| compound | symmetry | system | experimental value | theory | remark | result |
|---|---|---|---|---|---|---|
| Hf3Sn2C2 | P-3m1 | - | - | PBEsol | - | density ρ 11.18 g/cm3; decomposition energy (negative if stable) 35 meV per atom; DOS at E_F 0.20 per eV per atom |
| Ga2Al4CrV4SiO24 | P1 | copper at an interstitial site | - | r2SCAN | - | binding energy of a single interstitial Cu atom -0.08 eV; volume occupied by a single inserted Cu atom 6.6 Å3; Δμ_tot of the cell upon incorporation of a single Cu atom 1 Bohr magnetons |
| MgNi4As2 | P42/mnm | (111) surface, no spin | - | r2SCAN | - | E_surf 1.22 J/m² |
| LiGeB6 | Cmce | (010) surface | - | PBEsol | - | E_surf 2.13 J/m² |
| NiO | Fm-3m | - | ordered moment 2 μB (for Ni, bulk) | r2SCAN+rVV10 | - | maximum local moment m_max 1.57 Bohr magnetons; saturation magnetization 0.00 T; energy of the lowest non-ferromagnetic order relative to the ferromagnetic state -172.8 meV per magnetic atom |
| In2Cr3O12 | P213 | - | - | r2SCAN | - | G-modulus 24 GPa; Young's modulus 60 GPa |
| RhTiVO6(111) | P42nm | - | - | r2SCAN+U | may be polar | E_surf 1.39 J/m² |
| BaNi5Ga3 | Cmme | - | - | r2SCAN | - | density ρ 7.37 g/cm3; E_coh per atom 4.07 eV atom⁻¹; DOS at E_F 0.572 per eV per atom |